ionizing electron–SiH2(CF3) collision producing SiH2 + CF3⁺ + 2e in the gas phase | PBE0-D3(BJ)//ωB97X-D3(BJ) (remark: not checked against measurements) | thermochemical threshold Eth(0 K) 11.77 eV
electron-attachment-induced cleavage of vapor-phase GeF3I into neutral GeF2I and the atomic fluorine anion | r²SCAN-D4//ωB97X-D3(BJ) (remark: not checked against measurements) | thermochemical threshold Eth(0 K) 1.71 eV
the gas-phase dissociative ionization e⁻ + Ge(SiMe3)Cl3 → GeCl3 + SiMe3⁺ + 2 e⁻ | PBE0-D3(BJ)//ωB97X-D3(BJ) (remark: not checked against measurements) | thermochemical threshold Eth(0 K) 9.56 eV
the gas-phase ion-pair formation e⁻ + SnMeBr → SnBr⁺ + CH3⁻ + e⁻ | r²SCAN-D4//ωB97X-D3(BJ) (remark: not checked against measurements) | thermochemical threshold Eth(0 K) 9.44 eV
the gas-phase dissociative ionization e⁻ + 1,4-C6H4(NH2)2 → C6H7N2⁺ (SMILES [NH]c1ccc(N)cc1) + H + 2 e⁻, parent molecule: 1,4-diaminobenzene | ωB97M-V//ωB97X-D3(BJ) | thermochemical threshold Eth(0 K) 10.27 eV
dissociative electron attachment to gas-phase AlH3(THF) yielding AlH3⁻ and tetrahydrofuran, thf: tetrahydrofuran | PBE0-D3(BJ)//ωB97X-D3(BJ) (remark: not checked against measurements) | thermochemical threshold Eth(0 K) 0.55 eV
the gas-phase dissociative electron attachment e⁻ + LaMe2(OH) → LaMe(OH) + CH3⁻ | PBE0-D3(BJ)//ωB97X-D3(BJ) (remark: not checked against measurements) | thermochemical threshold Eth(0 K) 2.59 eV
ionizing electron–GeH2(SiH3) collision producing GeH2 + SiH3⁺ + 2e in the gas phase | CCSD(T)//ωB97X-D3(BJ) (remark: not checked against measurements) | thermochemical threshold Eth(0 K) 10.15 eV
the gas-phase dissociative ionization e⁻ + NiOCl → NiCl + O⁺ + 2 e⁻ | ωB97M-V//ωB97X-D3(BJ) (remark: not checked against measurements; an electronic state is unsure) | thermochemical threshold Eth(0 K) 17.02 eV
gas-phase ion-pair formation e⁻ + AlMe2(acac) → AlMe2⁺ + acac⁻ + e⁻, acac: acetylacetonato | B2GP-PLYP-D3(BJ)//ωB97X-D3(BJ) (remark: not checked against measurements) | thermochemical threshold Eth(0 K) 9.31 eV
gas-phase dissociative electron attachment e⁻ + InH2(NMe3) → InH(NMe3) + H⁻ | CCSD(T)//ωB97X-D3(BJ) (remark: not checked against measurements) | thermochemical threshold Eth(0 K) 0.92 eV
the gas-phase dissociative ionization e⁻ + W(C2H4)(CO)5 → W(C2H4)(CO)4 + CO⁺ + 2 e⁻ | ωB97M-V//ωB97X-D3(BJ) (remark: not checked against measurements) | thermochemical threshold Eth(0 K) 15.75 eV
gas-phase ion-pair formation e⁻ + SiMeEt → SiEt⁺ + CH3⁻ + e⁻ | ωB97M-V//ωB97X-D3(BJ) (remark: not checked against measurements) | thermochemical threshold Eth(0 K) 9.75 eV
gas-phase DEA pathway of NbCl4(NCO) with NbCl4⁻ as the ionic fragment and NCO as the neutral fragment | ωB97M-V//ωB97X-D3(BJ) (remark: not checked against measurements; far from the other functionals) | thermochemical threshold Eth(0 K) 0.27 eV
gas-phase ion-pair dissociation e⁻ + ReO(OH) → Re(OH)⁺ + O⁻ + e⁻ | r²SCAN-D4//ωB97X-D3(BJ) (remark: not checked against measurements) | thermochemical threshold Eth(0 K) 13.15 eV
dissociative attachment process e + AsO(OH)2 → O + As(OH)2⁻ in the gas phase | r²SCAN-D4//ωB97X-D3(BJ) (remark: not checked against measurements) | thermochemical threshold Eth(0 K) 3.13 eV
the gas-phase dissociative ionization e⁻ + AlH(OEt) → Al(OEt)⁺ + H + 2 e⁻ | PBE0-D3(BJ)//ωB97X-D3(BJ) (remark: not checked against measurements) | thermochemical threshold Eth(0 K) 10.04 eV
gas-phase ion-pair formation e⁻ + Mo(NtBu)2H → Mo(NtBu)2⁺ + H⁻ + e⁻ | r²SCAN-D4//ωB97X-D3(BJ) (remark: not checked against measurements) | thermochemical threshold Eth(0 K) 8.53 eV
gas-phase dissociative electron attachment e⁻ + SiH3(NEt2) → SiH2(NEt2) + H⁻ | PBE0-D3(BJ)//ωB97X-D3(BJ) (remark: not checked against measurements) | thermochemical threshold Eth(0 K) 2.97 eV
the gas-phase dissociative electron attachment e⁻ + HfMeCl → HfMe + Cl⁻ | B2GP-PLYP-D3(BJ)//ωB97X-D3(BJ) (remark: not checked against measurements) | thermochemical threshold Eth(0 K) 1.70 eV
Ru atom loss on electron ionization of gas-phase Ru(O2CH) (giving rearranged O2CH⁺ + 2e⁻) | ωB97M-V//ωB97X-D3(BJ) (remark: not checked against measurements; an atom's spin-orbit lowering may be too small) | thermochemical threshold Eth(0 K) 11.47 eV
gas-phase dissociative ionization e⁻ + WO2(NEtMe)2 → WO(NEtMe)2 + O⁺ + 2 e⁻ | r²SCAN-D4//ωB97X-D3(BJ) (remark: not checked against measurements) | thermochemical threshold Eth(0 K) 21.13 eV
MoClI⁺ formation from gas-phase MoOClI (e⁻ + MoOClI → MoClI⁺ + O + 2e⁻) | B2GP-PLYP-D3(BJ)//ωB97X-D3(BJ) (remark: not checked against measurements) | thermochemical threshold Eth(0 K) 15.11 eV
process Ti(O)H2(g) + e⁻ → TiH2⁺(g, rearranged) + O(g) + 2e⁻ | PBE0-D3(BJ)//ωB97X-D3(BJ) (remark: not checked against measurements) | thermochemical threshold Eth(0 K) 13.57 eV
the gas-phase dissociative ionization e⁻ + FeF2(CO)4 → FeF2(CO)3⁺ + CO + 2 e⁻ | B2GP-PLYP-D3(BJ)//ωB97X-D3(BJ) (remark: not checked against measurements; a ground state's spin is unsure) | thermochemical threshold Eth(0 K) 8.80 eV
gas-phase dissociative electron attachment e⁻ + HfCpBr → HfCp + Br⁻ | B2GP-PLYP-D3(BJ)//ωB97X-D3(BJ) (remark: not checked against measurements; a ground state's spin is unsure; spin-contaminated) | thermochemical threshold Eth(0 K) 1.65 eV
gas-phase dissociative ionization e⁻ + tBu → Me2C=CH2⁺ + H + 2 e⁻, parent molecule: tert-butyl radical | ωB97M-V//ωB97X-D3(BJ) (remark: not checked against measurements) | thermochemical threshold Eth(0 K) 10.44 eV
gas-phase dissociative ionization e⁻ + AlMe2(NHtBu) → AlMe(NHtBu) + CH3⁺ + 2 e⁻ | PBE0-D3(BJ)//ωB97X-D3(BJ) (remark: not checked against measurements) | thermochemical threshold Eth(0 K) 13.37 eV
gas-phase dissociative electron attachment e⁻ + AlMe2(nPr) → AlMe2⁻ + nPr | PBE0-D3(BJ)//ωB97X-D3(BJ) (remark: not checked against measurements) | thermochemical threshold Eth(0 K) 2.37 eV
gas-phase dissociative ionization e⁻ + Ta(OMe)4 → Ta(OMe)3 + OCH3⁺ (rearranged) + 2 e⁻ | r²SCAN-D4//ωB97X-D3(BJ) (remark: not checked against measurements) | thermochemical threshold Eth(0 K) 11.39 eV
the gas-phase dissociative electron attachment e⁻ + CoCl2 → CoCl + Cl⁻ | r²SCAN-D4//ωB97X-D3(BJ) (remark: not checked against measurements) | thermochemical threshold Eth(0 K) 0.77 eV
the gas-phase dissociative electron attachment e⁻ + GaH(NEtMe) → Ga(NEtMe) + H⁻ | CCSD(T)//ωB97X-D3(BJ) (remark: not checked against measurements) | thermochemical threshold Eth(0 K) 0.57 eV